DFT results

At the DFT (PBEsol) level, Na2TaNbO6 (Pmm2, #25) (m/n superlattice, m = 2, n = 2) shows an electron band mass of 0.46 m_e.